Computed values

At the HSE level, LiTl2BiF6 (#225) shows a theoretical energy band gap of 5.21 eV.
At the r²SCAN level, AgLaTi2O6 (#155) shows a theoretical energy band gap of 1.78 eV.
According to r²SCAN, BaTiS3 (C2221) has a theoretical energy band gap of 0.09 eV. When BaTiS3 (hexagonal, P63cm) is measured, the band gap is 0.3 eV (approximate value).
According to DD-r2SCANH with spin-orbit coupling, CsAg3Se2 (C2/m) has a theoretical energy band gap of 1.20 eV.
At the HSE level, KScIr2O6 (#12) shows a theoretical energy band gap of 1.36 eV.
According to r2SCANh, SrTaO2N (Pmc21) has a theoretical energy band gap of 2.28 eV. As measured, SrTaO2N (I4/mcm) has an optical gap of 2.1 eV (powder, diffuse reflectance onset).
According to HSE, PtGeS (#29) has a theoretical energy band gap of 1.38 eV.
According to HSE, LiAuF6 (#148) has a theoretical energy band gap of 4.27 eV.
According to r²SCAN, YTaN2 (P63/mmc) has a theoretical energy band gap of 0.00 eV.
At the G0W0 with spin-orbit coupling level, RbAuS3 (#15) shows a theoretical energy band gap of 3.30 eV.
According to GGA-PBE, Mg5Au2P4 (#111) has a theoretical energy band gap of 0.00 eV.
At the DD-r2SCANH with spin-orbit coupling level, PbICl (Pnma) shows a theoretical energy band gap of 3.14 eV.
According to r²SCAN, PbCO3 (#19) has a theoretical energy band gap of 4.34 eV. In experiments on PbCO3 (Pnma), the band gap is 4.4 eV.
According to HSE, Fr5Zr2Br2F11 (#12) has a theoretical energy band gap of 5.09 eV.
According to HSE, cinnabar-type HgSe (#152) has a theoretical energy band gap of 1.25 eV. Experimentally, HgSe (F-43m) has a band gap of 0.0 eV (zero-gap material).
According to r²SCAN, Na2(ClO4)F (#62) has a theoretical energy band gap of 6.57 eV.